Calculated properties

[harmonic transition-state theory on r2SCAN+rVV10//rev-vdW-DF2] CCH2CH2C* dissociation to CCH2CHC* + H* at the (211) surface of iridium (remark: the same calculation in rev-vdW-DF2 missed its lab check on barriers): log10(k_1/s⁻¹), forward step, T = 200 °C = 4.9, log10(k_1/s⁻¹), forward step, T = 300 °C = 6.4, log10(k_1/s⁻¹), forward step, T = 400 °C = 7.4, log10 of the reverse rate coefficient in s⁻¹ per surface site at 300 °C, for unit coverages of the reacting species = 3.6
[hybrid DFT (HSE06)] monoclinic Ga2O3, Ta dopant on a Ga site, ground-state structure at each charge state q (remark: the supercell may bias an open shell's anisotropy; not checked against measurements): ΔE^f (q = +1, E_F = E_v, hydrostatic, ΔV/V_0 = -1.5%) = 111 meV, ΔE^f (q = +1, E_F = E_v, hydrostatic, ΔV/V_0 = +1.5%) = -108 meV, ΔE_form (-2% biaxial strain, (001) plane, q = +1, E_F at VBM) = 242 meV, ΔE_form (+2% biaxial strain, (001) plane, q = +1, E_F at VBM) = -163 meV, change in defect formation energy at -1% strain under uniaxial stress along [100], charge state +1, Fermi level at the VBM = 2 meV, change in defect formation energy at +1% strain under uniaxial stress along [100], charge state +1, Fermi level at the VBM = -1 meV